Computed values

When a Se atom (bonded to 3 W at 2.51 to 2.52 Å; 3.1 Å from the defect's centre; 1.6 Å into the monolayer WSe2 from the interface) at an O dangling bond (backed by two Hf) with F in place of the O (charge 0; 1.4 Å into the amorphous HfO2 from the interface) in a stack of non-crystalline HfO2 on top of a single WSe2 monolayer is calculated with r2SCAN ΔSCF on HSE06+D3(BJ) geometries (remark: atoms' shifts narrowly missed their lab check; one small model of the interface), the ΔE_B(Se 3d) relative to the mean defect-free monolayer WSe2 line is -0.06 eV.

When Cl on Se's site next to Li on Zn's site in zinc-blende ZnSe in F-43m (charge 0, atom: Se with 3 Zn at 2.41 to 2.42 Å and 1 Li at 2.48 Å, 2.5 Å from the defect) is calculated with r2SCAN ΔSCF (remark: such values missed their lab check, which had only other elements), the Se 3d core-level binding energy shift from the defect-free crystal is -0.41 eV, the initial-state Se 3d binding-energy shift with respect to the pristine crystal is -0.52 eV and the final-state contribution to the Se 3d core-level shift relative to the perfect crystal is 0.11 eV.